Computed values

[r2SCAN+rVV10] wurtzite GaN alloyed with Sc at 41.7% of the cation sites, σ = 0, monodomain, single SQS configuration, Ga₂₈Sc₂₀N₄₈ (remark: not checked against measurements): 33 component of the piezoelectric stress tensor e = 1.99 C m⁻², 31 component of the piezoelectric stress tensor e = -0.58 C m⁻², 15 component of the piezoelectric stress tensor e = -0.24 C m⁻², e31,f = -1.86 C m⁻²
[ωB97M-V//ωB97X-D3(BJ)] gaseous MeSO3H, name: methanesulfonic acid: vertical IP = 11.73 eV, AIE = 10.85 eV
[ωB97M-V//ωB97X-D3(BJ)] gaseous TiHCl, name: chlorohydridotitanium: multiplicity of the most stable spin state = 3
[HSE06 hybrid DFT] YAG (Y3Al5O12) in Ia-3d, Zr on Al's site, on the 16a site with 6 O neighbours at a mean 1.92 Å (remark: a lower state may be missing; a charge may not be stable; this method missed its lab check on levels): emission FWHM at 300 K for hole capture in charge state 0 = 0.71 eV
[r2SCAN+rVV10] Si₄O₅N₂ glass, one Cl2 molecule, single-cell bottleneck in a ring containing 6 silicon, 1 nitrogen and 5 oxygen atoms, center-to-nearest-atom distance 1.95 Å in the pristine glass, closest approach 2.65 Å between Cl and O (remark: not checked against measurements; a learned potential made the glass; for the intact gas, which may also react with the glass): overall permeation barrier along the optimal minimum-energy path (MEP) through the glass, referenced to the isolated gas species = 2.51 eV, bottleneck energy of the easiest diffusion path through the glass, relative to the most stable site = 3.02 eV, zero-point energy (ZPE) correction to the energy barrier for permeation = 0.05 eV
[LAK on r2SCAN geometries] amorphous multicomponent oxide with In, Ga and Zn cations in a mole ratio of 2:1:1, Zn atom (bonded to 4 O; 3.61 Å from the defect) at an O vacancy (charge +2; the missing O was bonded to 3 In and 1 Zn; nearest metals In at 2.4 Å, Zn at 2.5 Å, In at 2.6 Å, In at 2.6 Å and In at 3.4 Å) (remark: such values missed their lab check; a learned potential made the glass): ⁶⁷Zn quadrupole coupling C_Q (eQV_zz/h) = 25.7 MHz
[ωB97M-V//ωB97X-D3(BJ)] gas-phase reaction Hf(CH3O)(MeCp)2(CH3) + C6H5OH → Hf(OC6H5)(CH3O)(MeCp)(CH3) + MeCpH, second reactant: a molecular model of a phenolic hydroxyl; surface modeled: an oxidised carbon mask, or a resist; MeCpH: 1-methylcyclopentadiene (remark: not checked against measurements; part of the path wasn't followed, so the barrier may be higher): enthalpy of activation at 298 K (singlet pathway, from separated reactants) = 52.7 kJ mol⁻¹
[HSE06 hybrid DFT] Sn substituting for Ga, with H added, near the a-SiO₂/a-InGaZnO₄ interface, within non-crystalline InGaZnO₄, 2.6 Å from interface no. 1 (remark: one site in one model): net spin magnetic moment in charge state +2 = 0.00 Bohr magnetons
[RPA@PBEsol//r2SCAN+rVV10] NH₃ adsorbate on the clean (111) surface of copper, non-dissociative adsorption, θ = 1.14 nm⁻² (remark: this method missed its lab check): energy of adsorption, negative when adsorption is favorable = -0.58 eV
[PBEsol on r2SCAN+rVV10 geometries] free-standing rutile (P42/mnm) TiO₂(001) slab with 10 cation layers, cell: 2×2, cell area: 84 Å², H₂O uptake: 12 per face per cell (remark: the same calculation in r2SCAN+rVV10 missed its lab check): E_surf (mean of both faces, relative to the crystal and free H2O at 0 K) = -0.93 J/m², energy of adsorption on the initially bare film, per H₂O (negative when energetically favoured) = -0.980 eV
[r2SCAN-D4/SMD//B3LYP-D4 with no outer waters] [Fe(NH₃)₄(H₂O)₂]²⁺(aq) + NH₃(aq) ⇌ [Fe(NH₃)₅(H₂O)]²⁺(aq) + H₂O (remark: the same calculation in ωB97M-V/SMD missed its lab check; the method's mean absolute error on like measurements is 8.8 log units; a species may have a lower form): log10 of the complex formation constant at 25 °C = 2.1
[r2SCAN meta-GGA] single C atom adsorbed on the fcc Rh(100) surface in each periodic cell, in-plane cell area 116 Å² (remark: not checked against measurements): k∥-conserving fraction of electron reflection = 0.79, probability of electron reflection into another band = 0.31